aluminum arsenide, Be_{Al}, charge -1, atom: As with 1 Be at 2.31 Å and 3 Al at 2.45 Å, 2.3 Å from the defect | PBEsol ΔSCF on r²SCAN geometries (remark: such values missed their lab check; one k-point can split like atoms by about 0.3 eV) | As 3d core-level shift relative to the perfect crystal: -0.52 eV